With rev-vdW-DF2, we obtain for the band of the bend of SiH bonded to three Si (mixed with the bend of H bonded to Ge and Si; 2 modes per cell) at the reacting site after the step GeH3* → GeH* + H2(g) (at two bonded surface atoms (Si-GeH3 and Si-H)) on Si(110) surface with all other sites capped by H (1.3 nm² cell) (remark: the product may have lower forms) an intensity-weighted harmonic frequency ΣI_iω_i/ΣI_i of 602 cm^-1.
With DFT-r2SCAN, we obtain for the hydrogen interstitial next to the hydrogen interstitial in monoclinic hafnia (charge 0, C1 symmetry, local vibrational mode: the 2nd highest of 4, a rattling of H2 mixed with its rotation, which is far from harmonic) a harmonic vibrational frequency of 1249 cm^-1 and a wavenumber ν̃ in the harmonic approximation for ²H on both H sites of the defect of 892 cm^-1.
With ωB97X-D3(BJ), we obtain for gaseous WH2Cl⁺ (triplet, cation of: chlorodihydridotungsten) a mode 1 harmonic frequency (6 modes sorted low to high) of 187 cm^-1, a mode 2 harmonic frequency (6 modes sorted low to high) of 352 cm^-1, a mode 3 harmonic frequency (6 modes sorted low to high) of 494 cm^-1, a mode 4 harmonic frequency (6 modes sorted low to high) of 799 cm^-1, a mode 5 harmonic frequency (6 modes sorted low to high) of 2117 cm^-1 and a mode 6 harmonic frequency (6 modes sorted low to high) of 2119 cm^-1.
With DFT-PBEsol, we obtain for the band of the Si-H stretch of SiH bonded to Ge and two Si (one mode per cell) at the reacting site after the step AsH3(g) → AsH2* + H* (at the two atoms of one dimer (bare Si and bare Si)) on clean Si0.5Ge0.5(001)-2×1 (2.5 nm² cell) (remark: the product may have lower forms) a harmonic frequency of 2094 cm^-1.
With PBEsol at r2SCAN's lattice, we obtain for zinc incorporated on the gallium sublattice next to oxygen incorporated on the phosphorus sublattice in zincblende gallium phosphide in F-43m (charge 0, C3v symmetry, local vibrational mode: the 2nd highest of 2, in a phonon gap) (remark: its lab check passed, but had no case like this) a harmonic wavenumber for a supercell of 64 lattice sites with single-k-point sampling of 267 cm^-1.
Calculations on the band of the antisymmetric deformation of CH3 bonded to O (4 modes per cell) at the reacting site after the step O-H* + SiPh(OMe)3 → O-SiPh(OMe)2* + MeOH on (101)-oriented alpha-cristobalite SiO₂ with 4.9 Q3 Si-OH surface sites per nm² (1.6 nm² cell) with r2SCAN+rVV10 (remark: such values missed their lab check in r2SCAN+rVV10; the product may have lower forms) yield an intensity-weighted harmonic frequency ΣI_iω_i/ΣI_i of 1484 cm^-1 and a harmonic wavenumber with deuterium substituted for hydrogen of 1070 cm^-1.
With ωB97X-D3(BJ), we obtain for gaseous ZrOCl2⁻ (doublet, anion of: dichlorooxozirconium) a mode 1 harmonic frequency (6 modes sorted low to high) of 18 cm^-1, a mode 2 harmonic frequency (6 modes sorted low to high) of 85 cm^-1, a mode 3 harmonic frequency (6 modes sorted low to high) of 182 cm^-1, a mode 4 harmonic frequency (6 modes sorted low to high) of 297 cm^-1, a mode 5 harmonic frequency (6 modes sorted low to high) of 357 cm^-1 and a mode 6 harmonic frequency (6 modes sorted low to high) of 920 cm^-1.
Calculations on titanium incorporated on the silicon sublattice next to boron incorporated on the silicon sublattice in β-silicon nitride in P6₃/m (charge -1, Cs symmetry, local vibrational mode: the 3rd highest of 3, mostly of atoms other than the defect's B, in a phonon gap) with HSE06 at r2SCAN's lattice (remark: its lab check passed, but had no case like this; may lie within the host's longitudinal optical band) yield a harmonic vibrational frequency of 773 cm^-1.